Computed values

crystal & system & method & result \\
\hline
gaseous SnCl2(NH3)⁻ & doublet, in loosely held pieces, anion of: amminedichlorotin & ωB97X-D3(BJ) & smallest Sn–Cl separation 2.485 Å; Sn-N internuclear distance 3.912 Å \\
gaseous SnCl3(OCH2CF3)⁺ & doublet, cation of: trichloro(2,2,2-trifluoroethoxo)tin & ωB97X-D3(BJ) & shortest Sn–Cl bond length (central atom to ligand) 2.237 Å; maximum Sn–Cl distance (central atom to ligand) 2.250 Å; Sn-O internuclear distance 2.127 Å; smallest Cl–Sn–Cl bond angle 117 deg; ∠(Cl–Sn–Cl)_max 118 deg; Cl–Sn–O angle 100 deg \\
gaseous SnCl3(NHiPr) & - & PBE0-D3(BJ) & shortest Sn-Cl distance, centre to ligand 2.302 Å; upper end of the range of central Sn to ligand Cl distances 2.320 Å; central-atom-to-ligand Sn-N distance 1.995 Å; IAO atomic charge at the Sn centre 1.34 e; q$_{Bader}$(Sn), central atom 2.08 e \\
gaseous SnCl4(NMe3)⁺ & doublet, in loosely held pieces, cation of: tetrachloro(trimethylamine)tin & ωB97X-D3(BJ) & smallest Sn–Cl separation 2.247 Å; Sn-N internuclear distance 4.131 Å \\